First-principles data

Calculations on a Si atom (bonded to 3 O at 1.63 to 1.66 Å and 1 Si at 2.42 Å; 0.0 Å from the defect's centre; at the interface) at a Si dangling bond (backed by two O and one Si) (charge +1; at the interface) in a stack of SiO2 on Si(001) (model 2) with PBEsol ΔSCF on HSE06 geometries (remark: atoms' shifts narrowly missed their lab check; one small model of the interface; the defect has rebonded away from its first site; the frozen core made Si's shifts 12% too large in test molecules) yield a core-level Si 2p binding-energy shift (relative to the mean line inside the Si without the defect) of 3.02 eV, an initial-state part of the Si 2p shift (relative to the mean line inside the Si without the defect) of 1.90 eV and a final-state (screening) part of the Si 2p shift (relative to the mean line inside the Si without the defect) of 1.12 eV.